a collision-limit estimate on CCSD(T)//PBE0-D3(BJ) run on the gas-phase reaction Pd(acnac)2 → Pd(acnac) + acnac, acnac: 4-methylamino-3-penten-2-onato (remark: not checked against measurements) finished: maximum possible log10 k∞ at 200 °C, k∞ in s⁻¹ = -19.8, maximum possible log10 k∞ at 300 °C, k∞ in s⁻¹ = -12.5, maximum possible log10 k∞ at 400 °C, k∞ in s⁻¹ = -7.3